Calculated properties

1. CdI2-type ZnBr2 layer stacked antiparallel on ZrSe2 in the AbC BaC configuration, stacking listed bottom to top, anions in uppercase, layers strained to a common in-plane lattice constant: r²SCAN+rVV10 (remark: not checked against measurements; rough, as the fitted sliding curve is poor) interlayer shear mode of rigid layers 12.2 cm-1